First-principles data

PBEsol on r²SCAN geometries predicts that migration of the molybdenum interstitial in TiAlN2 (I41/amd) (alloy with an ordered atomic arrangement) (remark: not checked against measurements; a lower path may be missing) has a 3D migration barrier of 2.17 eV and a formation energy of the highest transition state for Mo migration, referenced to bulk Mo of 11.52 eV.
PBEsol on r²SCAN geometries predicts that slip by 1/2[1-11] on (110) in MoSi2 (I4/mmm) (between atomic planes 2.33 Å apart, under 3% tensile strain along the plane's normal, counting the work against that constant stress) (remark: not checked against measurements) has an unstable SFE with out-of-plane relaxation only of 2086 mJ/m².
r²SCAN on r²SCAN+rVV10 geometries predicts that a free-standing (011) film of 8 cation layers cut from polar orthorhombic (Pca21) HfO2 (polar axis c, with 3 H2O taken up on each face per 37 Å² cell) (remark: not checked against measurements) has a bulk energy difference ΔE, parent phase minus monoclinic (P21/c) phase of 61.7 meV per cation.
r²SCAN gives an O atom (bonded to 2 In and 2 Zn; to 1 In and 2 Zn without the defect; 3.60 Å from the defect) at interstitial H (charge -1; as H on metal; nearest metals Zn at 1.6 Å, Zn at 1.7 Å, Ga at 2.8 Å, Zn at 3.3 Å and Ga at 3.3 Å) in a-In–Ga–Zn–O with cation ratio In:Ga:Zn = 2:1:2 (remark: not checked against measurements; a learned potential made the glass; usually not the lowest form at this charge; without the cell's charged background, about 0.2 eV higher per unit of positive charge; with the core hole its sign may differ) an O 1s XPS binding energy shift (initial-state approximation) referenced to the mean of all O sites in the defect-free film of -0.01 eV and an O 1s binding energy shift without final-state effects, relative to the same atom in the absence of the defect of 0.09 eV.